First-principles data

With PET-MAD-S 1.6 (machine-learned potential), we obtain for CsRbZn2Bi2 (P4mm) an elastic constant C44 of 5.29 GPa, a Poisson's ratio (Hill average) of 0.254, a longitudinal speed of sound in a polycrystal of 2.062 km/s, a transverse speed of sound in a polycrystal of 1.183 km/s and an elastic Debye temperature of 119.8 K.

Calculations on CdZrN2 (I41/amd) with DFT-PBEsol yield an elastic constant C44 of 93.84 GPa, a transverse speed of sound in a polycrystal of 3.343 km/s and an elastic Debye temperature of 475.9 K.

With MACE-MPA-0 (machine-learned potential), we obtain for GdMoO4 (I41/amd) an elastic constant C44 of 30.50 GPa, a Poisson's ratio (Hill average) of 0.380, a longitudinal speed of sound in a polycrystal of 5.142 km/s, a transverse speed of sound in a polycrystal of 2.260 km/s and an elastic Debye temperature of 304.7 K.

With MACE-MPA-0 (machine-learned potential), we obtain for Nb2RhCo3 (R-3m) an elastic constant C44 of 76.23 GPa, a Poisson's ratio (Hill average) of 0.353, a longitudinal speed of sound in a polycrystal of 5.893 km/s, a transverse speed of sound in a polycrystal of 2.812 km/s and an elastic Debye temperature of 395.8 K.